First-principles data

Calculations on ZnCd3Te3Se (space group R3m) with SevenNet-0 (machine-learned potential) yield a formation energy per atom of -0.52 eV atom⁻¹.